Calculated properties

G0W0@ωB97X-D3(BJ)//ωB97X-D3(BJ) gives gaseous GeCl3Br (name: bromotrichlorogermane) a binding energy of occupied level 1, counted from the highest, with levels of like energy grouped of 11.6 eV, a binding energy of occupied level 2, counted from the highest, with levels of like energy grouped of 12.3 eV, a binding energy of occupied level 3, counted from the highest, with levels of like energy grouped of 12.5 eV, a binding energy of occupied level 4, counted from the highest, with levels of like energy grouped of 13.0 eV, a binding energy of occupied level 5, counted from the highest, with levels of like energy grouped of 14.5 eV and a binding energy of occupied level 6, counted from the highest, with levels of like energy grouped of 14.8 eV.

G0W0@ωB97X-D3(BJ)//ωB97X-D3(BJ) gives gaseous Al(CH2Ph)Cl2 (name: (benzyl)dichloroaluminium) a binding energy of occupied level 1, counted from the highest, with levels of like energy grouped of 8.8 eV.

G0W0@ωB97X-D3(BJ)//ωB97X-D3(BJ) gives gaseous HfF4(thf) (name: tetrafluoro(tetrahydrofuran)hafnium) (remark: not checked against measurements) a binding energy of occupied level 1, counted from the highest, with levels of like energy grouped of 11.7 eV, a binding energy of occupied level 2, counted from the highest, with levels of like energy grouped of 13.2 eV, a binding energy of occupied level 3, counted from the highest, with levels of like energy grouped of 13.3 eV, a binding energy of occupied level 4, counted from the highest, with levels of like energy grouped of 13.6 eV, a binding energy of occupied level 5, counted from the highest, with levels of like energy grouped of 13.8 eV and a binding energy of occupied level 6, counted from the highest, with levels of like energy grouped of 13.9 eV.

G0W0@ωB97X-D3(BJ)//ωB97X-D3(BJ) gives gaseous HfCl(OH) (name: chloro(hydroxo)hafnium) (remark: not checked against measurements; the spin-orbit correction may lower a closed shell slightly too much) a binding energy of occupied level 1, counted from the highest, with levels of like energy grouped of 7.3 eV, a binding energy of occupied level 2, counted from the highest, with levels of like energy grouped of 11.8 eV, a binding energy of occupied level 3, counted from the highest, with levels of like energy grouped of 12.6 eV, a binding energy of occupied level 4, counted from the highest, with levels of like energy grouped of 12.9 eV, a binding energy of occupied level 5, counted from the highest, with levels of like energy grouped of 17.7 eV and a binding energy of occupied level 6, counted from the highest, with levels of like energy grouped of 24.2 eV.

G0W0@ωB97X-D3(BJ)//ωB97X-D3(BJ) gives gaseous CH2ClCH2Cl (name: 1,2-dichloroethane) a binding energy of occupied level 1, counted from the highest, with levels of like energy grouped of 11.5 eV, a binding energy of occupied level 2, counted from the highest, with levels of like energy grouped of 11.7 eV, a binding energy of occupied level 3, counted from the highest, with levels of like energy grouped of 12.0 eV, a binding energy of occupied level 4, counted from the highest, with levels of like energy grouped of 13.9 eV, a binding energy of occupied level 5, counted from the highest, with levels of like energy grouped of 14.7 eV and a binding energy of occupied level 6, counted from the highest, with levels of like energy grouped of 15.4 eV.

G0W0@ωB97X-D3(BJ)//ωB97X-D3(BJ) gives gaseous Me2S2 (name: dimethyl disulfide) a binding energy of occupied level 1, counted from the highest, with levels of like energy grouped of 9.0 eV, a binding energy of occupied level 2, counted from the highest, with levels of like energy grouped of 9.2 eV, a binding energy of occupied level 3, counted from the highest, with levels of like energy grouped of 11.5 eV, a binding energy of occupied level 4, counted from the highest, with levels of like energy grouped of 12.6 eV, a binding energy of occupied level 5, counted from the highest, with levels of like energy grouped of 13.7 eV and a binding energy of occupied level 6, counted from the highest, with levels of like energy grouped of 14.8 eV.

G0W0@ωB97X-D3(BJ)//ωB97X-D3(BJ) gives gaseous SbCl2(OiPr) (name: dichloro(isopropoxo)antimony) a binding energy of occupied level 1, counted from the highest, with levels of like energy grouped of 10.6 eV.

G0W0@ωB97X-D3(BJ)//ωB97X-D3(BJ) predicts that gaseous Ge(NHMe)4 (name: tetrakis(methylamino)germane) has a binding energy of occupied level 1, counted from the highest, with levels of like energy grouped of 8.6 eV, a binding energy of occupied level 2, counted from the highest, with levels of like energy grouped of 9.1 eV, a binding energy of occupied level 3, counted from the highest, with levels of like energy grouped of 10.0 eV, a binding energy of occupied level 4, counted from the highest, with levels of like energy grouped of 11.6 eV, a binding energy of occupied level 5, counted from the highest, with levels of like energy grouped of 12.3 eV and a binding energy of occupied level 6, counted from the highest, with levels of like energy grouped of 13.5 eV.